When an O atom (neighbours Ga at 1.84 Å (which has 4 O), Ga at 1.88 Å (4 O), Ga at 1.98 Å (5 O), In at 2.53 Å (6 O); 2.4 Å from the defect) at an O vacancy (charge +2; the missing O was bonded to 1 In, 2 Ga and 1 Zn; nearest metals In at 2.1 Å, Zn at 2.3 Å, Ga at 2.4 Å, Ga at 2.4 Å and In at 2.8 Å) in amorphous mixed oxide of indium, gallium and zinc in the atomic proportions 1:3:2 is calculated with LAK on r²SCAN geometries (remark: such values missed their lab check; a learned potential made the glass), the C_Q(¹⁷O) is 3.64 MHz and the ηQ is 0.31.

When an O atom (bonded to 1 In, 2 Ga and 1 Zn; 3.92 Å from the defect) at interstitial H (charge -1; as a hydroxyl; nearest metals Zn at 2.2 Å, In at 2.4 Å, In at 2.6 Å, In at 2.8 Å and Ga at 3.3 Å) in amorphous In-Ga-Zn oxide (In:Ga:Zn = 2:3:1) is calculated with LAK on r²SCAN geometries (remark: such values missed their lab check; a learned potential made the glass; metals trap two of the electrons, and in HSE06 such forms are almost never as stable as charge +1), the C_Q(¹⁷O) is 2.30 MHz.